Computed values

Q: What does rev-vdW-DF2 give for the reaction CH3C(O)CHO* → CH3C(CH)O* + O* on Cu(111) (remark: this method missed its lab check)?
A: The activation barrier from the adsorbed reactant is 1.45 eV and the energy of the transition state relative to the gas-phase reactant is 0.32 eV.